DFT results

PdAl4Si in R-3m, No. 166 was studied in SCAN, where its D(E) averaged from about 0.2 eV below to about 0.2 eV above EF equals 0.301 states/eV per atom.
Within MS1, Ag3BiS4 in I-42m, No. 121 is found to have a D(E) averaged from about 0.2 eV below to about 0.2 eV above EF of 0.415 states/eV per atom.
CuNiP in P4/nmm, No. 129 was studied in HSE06, where its D(E) averaged from about 0.2 eV below to about 0.2 eV above EF equals 0.443 states/eV per atom.
CaY2P in R-3m, No. 166 was studied in TPSS, where its D(E) averaged from about 0.2 eV below to about 0.2 eV above EF equals 1.038 states/eV per atom and its Fermi velocity averaged over the Fermi surface equals 2.159 10⁵ m/s.
Within LDA, Ti3W2 in R-3m is found to have a D(E) averaged from about 0.2 eV below to about 0.2 eV above EF of 1.229 states/eV per atom.
NbVRuC in P-6m2, No. 187 was studied in HSE06, where its D(E) averaged from about 0.2 eV below to about 0.2 eV above EF equals 0.497 states/eV per atom.
Within LAK, ZrCoNiSi2 in I-4m2, No. 119 (+2% uniaxial strain along [001], other dimensions held) is found to have a D(E) averaged from about 0.2 eV below to about 0.2 eV above EF of 0.364 states/eV per atom, a spin polarization near the Fermi level of 7.72 % and a maximum spin magnetic moment on a single atom of 1.215 μB.
IrPd2NiGe2 in P-4m2, No. 115 was studied in vdW-DF-cx, where its D(E) averaged from about 0.2 eV below to about 0.2 eV above EF equals 0.425 states/eV per atom.
Ta4ON in I-4m2, No. 119 was studied in PBEsol, where its D(E) averaged from about 0.2 eV below to about 0.2 eV above EF equals 0.422 states/eV per atom, its shear modulus (VRH average) equals 128.3 GPa, its VRH-averaged elastic modulus E equals 333.9 GPa, its elastic constant C11 equals 514.3 GPa, its elastic constant C12 equals 138.6 GPa and its elastic constant C13 equals 195.0 GPa.
Within HSE06, Hf2ZrN in Cmmm, No. 65 (+2.4% uniaxial strain along [010], other dimensions held) is found to have a D(E) averaged from about 0.2 eV below to about 0.2 eV above EF of 0.317 states/eV per atom, a Fermi velocity averaged over the Fermi surface of 5.054 10⁵ m/s, an E_strain of 8.319 meV atom⁻¹ and a uniaxial normal stress (compression negative) of 6.075 GPa.
MgHf3N4 in Pm-3m, No. 221 was studied in r2SCAN, where its D(E) averaged from about 0.2 eV below to about 0.2 eV above EF equals 0.141 states/eV per atom, its shear modulus (VRH average) equals 197.6 GPa, its VRH-averaged elastic modulus E equals 475.9 GPa, its elastic constant C11 equals 572.2 GPa, its elastic constant C12 equals 115.9 GPa and its elastic constant C44 equals 179.5 GPa.
Within PBEsol, Ca2N2F in C2/c, No. 15 is found to have a D(E) averaged from about 0.2 eV below to about 0.2 eV above EF of 0.277 states/eV per atom, a shear modulus (VRH average) of 36.98 GPa, a VRH-averaged elastic modulus E of 94.64 GPa, an isotropic Poisson ratio (VRH) of 0.280, a longitudinal acoustic velocity (polycrystalline average) of 6.445 km s⁻¹ and a polycrystalline shear wave velocity of 3.564 km s⁻¹.